Computed values

Within r2SCAN+U shifted to the HSE06 gap, ZnNiF4 [#2] is found to have a long-wavelength refractive index of 1.55, a high-frequency dielectric constant of 2.40, a 589 nm refractive index of 1.56, a long-wavelength Δn of 0.039, an optical birefringence at 589 nm of 0.040 and a V-number of 67.
NaLaCr2O8 [#119] was studied in r2SCAN shifted to the HSE06 gap, where its long-wavelength refractive index equals 2.05, its high-frequency dielectric constant equals 4.18, its 589 nm refractive index equals 2.13, its long-wavelength Δn equals 0.121, its optical birefringence at 589 nm equals 0.132 and its V-number equals 17.
Within r2SCAN+rVV10 shifted to the HSE06 gap, CdSnSBr2 [#63] is found to have a long-wavelength refractive index of 2.39, a high-frequency dielectric constant of 5.72, a 589 nm refractive index of 2.54, a long-wavelength Δn of 0.078, an optical birefringence at 589 nm of 0.086 and a V-number of 12.
Within r2SCAN shifted to the HSE06 gap, BaCrTeO6 [C2] is found to have a long-wavelength refractive index of 1.92, a high-frequency dielectric constant of 3.68, a 589 nm refractive index of 1.97, a long-wavelength Δn of 0.133, an optical birefringence at 589 nm of 0.160 and a V-number of 20.
RbK2LiPb4 [#63] was studied in r2SCAN shifted to the HSE06 gap with spin–orbit coupling, where its long-wavelength refractive index equals 3.93, its high-frequency dielectric constant equals 15.4, its 589 nm refractive index equals 3.06, its long-wavelength Δn equals 0.834, its optical birefringence at 589 nm equals 0.863 and its E_onset (direct absorption, α = 1/μm) equals 0.63 eV.
BaCu2ZrSe4 [#23] was studied in r2SCAN+rVV10 shifted to the HSE06 gap, where its long-wavelength refractive index equals 2.65, its high-frequency dielectric constant equals 7.03, its 589 nm refractive index equals 3.09, its long-wavelength Δn equals 0.053, its optical birefringence at 589 nm equals 0.264 and its E_onset (direct absorption, α = 1/μm) equals 2.03 eV.
CsRbNbI6 [#5] was studied in r2SCAN+rVV10 shifted to the HSE06 gap, where its long-wavelength refractive index equals 2.10, its high-frequency dielectric constant equals 4.40, its 589 nm refractive index equals 2.58, its long-wavelength Δn equals 0.065, its optical birefringence at 589 nm equals 0.470 and its E_onset (direct absorption, α = 1/μm) equals 1.41 eV.
Within r2SCAN shifted to the HSE06 gap, Ba2Cu2Te4O11Br2 [#2] is found to have a long-wavelength refractive index of 2.01, a high-frequency dielectric constant of 4.02, a 589 nm refractive index of 2.07, a long-wavelength Δn of 0.178, an optical birefringence at 589 nm of 0.221 and a V-number of 20.
Within r2SCAN shifted to the HSE06 gap, CaAgP [#62] is found to have a long-wavelength refractive index of 3.32, a high-frequency dielectric constant of 11.0, a 589 nm refractive index of 4.17, a long-wavelength Δn of 0.208, an optical birefringence at 589 nm of 0.856 and an E_onset (direct absorption, α = 1/μm) of 1.41 eV.
Within r2SCAN+U shifted to the HSE06 gap, AgCoF4 [#12] is found to have a long-wavelength refractive index of 1.83, a high-frequency dielectric constant of 3.33, a 589 nm refractive index of 2.22, a long-wavelength Δn of 0.179, an optical birefringence at 589 nm of 0.593 and an E_onset (direct absorption, α = 1/μm) of 2.20 eV.
K2Cd3F8 [#12] was studied in r2SCAN shifted to the HSE06 gap, where its long-wavelength refractive index equals 1.44, its high-frequency dielectric constant equals 2.06, its 589 nm refractive index equals 1.45, its long-wavelength Δn equals 0.018, its optical birefringence at 589 nm equals 0.019 and its V-number equals 71.
Within r2SCAN shifted to the HSE06 gap, Sr2ZnCoO2S2 [#156] is found to have a long-wavelength refractive index of 2.02, a high-frequency dielectric constant of 4.09, a 589 nm refractive index of 2.08, a long-wavelength Δn of 0.133, an optical birefringence at 589 nm of 0.162 and a V-number of 23.
Within r2SCAN+rVV10 shifted to the HSE06 gap, C12H10CuIN6 [P-1] is found to have a long-wavelength refractive index of 1.95, a high-frequency dielectric constant of 3.82, a 589 nm refractive index of 2.08, a long-wavelength Δn of 0.446, an optical birefringence at 589 nm of 0.489 and an E_onset (direct absorption, α = 1/μm) of 2.33 eV.
Within r2SCAN+rVV10 shifted to the HSE06 gap, K2PbGeCl6 [#146] is found to have a long-wavelength refractive index of 1.89, a high-frequency dielectric constant of 3.59, a 589 nm refractive index of 1.97, a long-wavelength Δn of 0.039, an optical birefringence at 589 nm of 0.046 and a V-number of 16.
Cu2MnGeS4 [#31] was studied in r2SCAN shifted to the HSE06 gap, where its long-wavelength refractive index equals 2.65, its high-frequency dielectric constant equals 7.01, its 589 nm refractive index equals 3.02, its long-wavelength Δn equals 0.102, its optical birefringence at 589 nm equals 0.128 and its E_onset (direct absorption, α = 1/μm) equals 2.13 eV.
Within r2SCAN+rVV10 shifted to the HSE06 gap, Sr8P5H [#82] is found to have a long-wavelength refractive index of 2.63, a high-frequency dielectric constant of 6.91, a 589 nm refractive index of 3.06, a long-wavelength Δn of 0.068, an optical birefringence at 589 nm of 0.130 and an E_onset (direct absorption, α = 1/μm) of 2.39 eV.
When CsAlSiO4 (phase not stated) is measured, the refractive index is 1.574 (at 589 nm, optically isotropic). ABW-type CsAlSiO4 was studied in r2SCAN shifted to the HSE06 gap, where its long-wavelength refractive index equals 1.58, its high-frequency dielectric constant equals 2.48, its 589 nm refractive index equals 1.59, its long-wavelength Δn equals 0.007, its optical birefringence at 589 nm equals 0.007 and its V-number equals 71.
PbCuF4 [#140] was studied in r2SCAN shifted to the HSE06 gap, where its long-wavelength refractive index equals 1.68, its high-frequency dielectric constant equals 2.82, its 589 nm refractive index equals 1.70, its long-wavelength Δn equals 0.024, its optical birefringence at 589 nm equals 0.027 and its V-number equals 39.
In experiments on PbO (litharge, P4/nmm), the refractive index is 2.665. In experiments on PbO (phase not stated), the size of the birefringence is 0.13. PbO [#42] was studied in r2SCAN+rVV10 shifted to the HSE06 gap, where its long-wavelength refractive index equals 2.38, its high-frequency dielectric constant equals 5.67, its 589 nm refractive index equals 2.55, its long-wavelength Δn equals 0.165, its optical birefringence at 589 nm equals 0.235 and its V-number equals 9.6.
Within r2SCAN shifted to the HSE06 gap, LiMnIrH6 [#216] is found to have a long-wavelength refractive index of 2.22, a high-frequency dielectric constant of 4.93, a 589 nm refractive index of 2.29, a V-number of 25, an E_onset (direct absorption, α = 1/μm) of 4.53 eV and a theoretical absorption onset energy minus bandgap of 0.79 eV.
Eu2GdSbO6 [#87] was studied in r2SCAN shifted to the HSE06 gap, where its long-wavelength refractive index equals 2.01, its high-frequency dielectric constant equals 4.04, its 589 nm refractive index equals 2.09, its long-wavelength Δn equals 0.036, its optical birefringence at 589 nm equals 0.039 and its E_onset (direct absorption, α = 1/μm) equals 2.74 eV.
Ag2Bi2S3Cl2 [P-1] was studied in r2SCAN shifted to the HSE06 gap, where its long-wavelength refractive index equals 2.61, its high-frequency dielectric constant equals 6.83, its 589 nm refractive index equals 2.82, its long-wavelength Δn equals 0.157, its optical birefringence at 589 nm equals 0.209 and its E_onset (direct absorption, α = 1/μm) equals 2.76 eV.
Ca3NiMnO6 [#167] was studied in r2SCAN+U shifted to the HSE06 gap, where its long-wavelength refractive index equals 2.07, its high-frequency dielectric constant equals 4.29, its 589 nm refractive index equals 2.14, its long-wavelength Δn equals 0.080, its optical birefringence at 589 nm equals 0.093 and its V-number equals 23.
AgHI [#12] was studied in r2SCAN shifted to the HSE06 gap with spin–orbit coupling, where its long-wavelength refractive index equals 2.04, its high-frequency dielectric constant equals 4.18, its 589 nm refractive index equals 2.13, its long-wavelength Δn equals 0.069, its optical birefringence at 589 nm equals 0.074 and its V-number equals 15.
Within r2SCAN+rVV10 shifted to the HSE06 gap, Ho2NBrCl2 [#12] is found to have a long-wavelength refractive index of 2.04, a high-frequency dielectric constant of 4.16, a 589 nm refractive index of 2.09, a long-wavelength Δn of 0.052, an optical birefringence at 589 nm of 0.060 and a V-number of 26.
Within r2SCAN shifted to the HSE06 gap, HfAuIn [#216] is found to have a long-wavelength refractive index of 4.28, a high-frequency dielectric constant of 18.3, a 589 nm refractive index of 5.05, an E_onset (direct absorption, α = 1/μm) of 1.18 eV, a theoretical absorption onset energy minus bandgap of 0.59 eV and an E_onset (direct absorption, α = 10/μm) of 1.43 eV.
Na6CuF8 [#139] was studied in r2SCAN shifted to the HSE06 gap, where its long-wavelength refractive index equals 1.33, its high-frequency dielectric constant equals 1.77, its 589 nm refractive index equals 1.34, its long-wavelength Δn equals 0.015, its optical birefringence at 589 nm equals 0.016 and its V-number equals 96.
Within r2SCAN shifted to the HSE06 gap, Li4ZrIrO6 [C2] is found to have a long-wavelength refractive index of 2.17, a high-frequency dielectric constant of 4.70, a 589 nm refractive index of 2.21, a long-wavelength Δn of 0.178, an optical birefringence at 589 nm of 0.250 and an E_onset (direct absorption, α = 1/μm) of 1.64 eV.
Within r2SCAN+U shifted to the HSE06 gap, spinel Ni2GeO4 is found to have a long-wavelength refractive index of 1.99, a high-frequency dielectric constant of 3.94, a 589 nm refractive index of 2.03, a V-number of 34, an E_onset (direct absorption, α = 1/μm) of 4.79 eV and a theoretical absorption onset energy minus bandgap of 0.89 eV.
CuMoO4 [#14] was studied in r2SCAN shifted to the HSE06 gap, where its long-wavelength refractive index equals 2.10, its high-frequency dielectric constant equals 4.40, its 589 nm refractive index equals 2.16, its long-wavelength Δn equals 0.113, its optical birefringence at 589 nm equals 0.134 and its V-number equals 24.
Th2N2Se [P63/mmc] was studied in r2SCAN shifted to the HSE06 gap, where its long-wavelength refractive index equals 2.64, its high-frequency dielectric constant equals 6.97, its 589 nm refractive index equals 2.79, its long-wavelength Δn equals 0.039, its optical birefringence at 589 nm equals 0.048 and its E_onset (direct absorption, α = 1/μm) equals 2.92 eV.
C12H8Cl2N4Pd [P21/c] was studied in r2SCAN+rVV10 shifted to the HSE06 gap, where its long-wavelength refractive index equals 1.83, its high-frequency dielectric constant equals 3.35, its 589 nm refractive index equals 1.89, its long-wavelength Δn equals 0.388, its optical birefringence at 589 nm equals 0.445 and its V-number equals 17.